PBEsol ΔSCF on r2SCAN+rVV10 geometries predicts that a C atom (in a molecule with no bond to the surface; bonded to 2 C and Si) of intact adsorbed SiPh(OMe)3 on silylated SiO₂ (α-cristobalite, (101) face) with 2.4 –OSi(CH₃)₃ and 2.4 residual OH per nm² (adsorbate coverage of 0.61 per nm²) (remark: not checked against measurements; one of several forms of this termination) has a core-level C 1s binding-energy shift (relative to C bonded to 2 C and Si in gaseous SiPh(OMe)3) of -0.26 eV.
RPBE//rev-vdW-DF2 gives the reaction Ir(EtCp)(chd)(g) + 39/4 O2(g) → Ir(s) + C6H6(g) + 7 CO2(g) + 11/2 H2O(g) (chd: 1,3-cyclohexadiene) (remark: this method missed its lab check, putting depositions too far uphill) a reaction energy from total electronic energies of -40.78 eV, a reaction free energy at 200 °C with each gas at 1 bar of -42.35 eV, a reaction free energy at 300 °C with each gas at 1 bar of -42.72 eV and a reaction free energy at 400 °C with each gas at 1 bar of -43.09 eV.
r2SCAN+rVV10 predicts that the reaction Zr(CO)* + 4 F* → Zr vacancy + ZrF4(CO)(g) at a top Zr atom (originally bonded to 6 F) on amorphous ZrF4 (1.39 nm² cell) (remark: not checked against measurements; one site of one small amorphous model) has an energy to desorb the etch product of 3.01 eV.
transition-state theory with Eckart tunneling on ωB97M-V//ωB97X-D3(BJ) (ωB97X-V for some structures) predicts that the gas-phase formation of Mo(SiHCl₂)I₃ and HI from MoI₄ and SiH₂Cl₂ by silylation (remark: not checked against measurements) has a log10 of the fraction of collisions leading to reaction at 100 °C (high-pressure limit) of -21.6, a log10 of the fraction of collisions leading to reaction at 200 °C (high-pressure limit) of -18.1, a log10 of the fraction of collisions leading to reaction at 300 °C (high-pressure limit) of -15.8 and a log10 of the fraction of collisions leading to reaction at 400 °C (high-pressure limit) of -14.1.
r2SCAN+rVV10 gives the etch step (*C)2(*CH)CH + HCl(g) → (*C)2(*CH)CCl + H2(g) (HCl replacing H) on diamond(100)-(2×1), with one H on each dimer atom (A_cell = 1.01 nm²) (remark: this method missed its lab check on barriers) an activation barrier relative to the adsorbed reactants of 3.21 eV, an E_TS (relative to separated reactants) of 3.06 eV, a reverse barrier height measured from the adsorbed product state of 2.53 eV and a largest forward energy span between any two states of the reaction profile, including desorption of 3.21 eV.
r2SCAN on HSE06 geometries gives S on the Si site in zinc-blende SiGe (an ordered alloy, charge +1, spin 1/2, about Td symmetry, nucleus: Ge with 4 Si at 2.40 to 2.41 Å, 3.83 Å from the atom with the most spin, mean of 12 alike) (remark: the isotropic part lacks core polarization) a ⁷³Ge Fermi contact hyperfine interaction of -7.39 MHz and an anisotropic ⁷³Ge hyperfine coupling constant b (A∥ = a + 2b) of -0.34 MHz.
rev-vdW-DF2 with HSE06 band edges predicts that Pt on Al's site in InAlP2 in P-4m2 (with the pure elements as reservoirs) (remark: not checked against measurements) has a defect formation energy at mid-gap of 1.92 eV and an equilibrium charge state for a mid-gap Fermi level of -1 e.
HSE06 on r2SCAN geometries predicts that a Zn atom (bonded to 4 O; 2.71 Å from the defect) at interstitial H (charge -1; as H on metal; nearest metals Zn at 1.6 Å, Ga at 2.6 Å, Zn at 2.7 Å, Zn at 3.0 Å and Ga at 3.0 Å) in a-GaZnO (Ga:Zn = 1:5) (remark: such values missed their lab check; a learned potential made the glass; usually not the lowest form at this charge; includes a lasting rearrangement of the glass) has a ⁶⁷Zn C_Q of 19.9 MHz.
PBEsol on r2SCAN+rVV10 geometries gives a hexagonal wurtzite Zn₀.₆₇Mg₀.₃₃O(0001) slab between the Si-terminated (111) surfaces of two CoSi₂ electrodes shorted together (8 cation planes thick, ordered alloy with zigzag chains of the rarer cation, fluorite-type CoSi2 strained to fit the film, single domain) (remark: not checked against measurements; an electrode reconstructed; an interface reacted; a band edge is near the Fermi level in r2SCAN+rVV10, so carriers may spill into the film) an out-of-plane electric field E_z inside the film (negative if antiparallel to P) of 1.7 MV/cm.
HSE06 ΔSCF on r2SCAN+rVV10 geometries predicts that an N atom (in C8H24N4Ta; bonded to 2 C and Ta; one of 2 alike) of the adsorbed product of the step O-H* + Ta(NMe2)5 → O-Ta(NMe2)4* + HNMe2 on HfO₂(001) (monoclinic, hydroxylated, bridging OH at 7.6 nm⁻²) (adsorbate coverage of 0.95 per nm²) (remark: its lab check passed, but had no case like this; the product may have lower forms) has a N 1s core ionization energy (relative to the vacuum level of the surface with no adsorbate, calibrated using one experimental peak) of 402.86 eV.
HSE06 predicts that Pt on Si's site next to interstitial Li in diamond cubic Si in Fd-3m (charge -1, spin 1, about Cs symmetry, nucleus: Si with 4 Si at 2.35 to 2.36 Å, 3.82 Å from the atom with the most spin, mean of 2 alike) (remark: the ground state is unsure; sensitive to the k-mesh; rough, as it's sensitive to the k-mesh; the isotropic part lacks core polarization) has a ²⁹Si a_iso of -15.2 MHz and a ²⁹Si anisotropic hyperfine parameter b (with A∥ = a + 2b) of -1.66 MHz.
r2SCAN gives an O atom (bonded to 2 In and 2 Zn; 3.63 Å from the defect) at an O vacancy (charge +2; the missing O was bonded to 2 In and 2 Zn; nearest metals Zn at 1.7 Å, In at 2.2 Å, In at 2.3 Å, Zn at 2.9 Å and Zn at 3.2 Å) in a-InZnO (In:Zn = 1:2) (remark: not checked against measurements; a learned potential made the glass; without the cell's charged background, about 0.2 eV higher per unit of positive charge; with the core hole its sign may differ) an O 1s binding energy shift in the initial-state approximation, relative to the O mean in the pristine film of -0.16 eV and an initial-state chemical shift of the O 1s XPS binding energy from the same atom's defect-free value of -0.25 eV.